DFT results

We ran DFT (r2SCAN) on trigonal V8GaC4 (space group P-3m1) and found that its E_f is -0.5 eV/atom.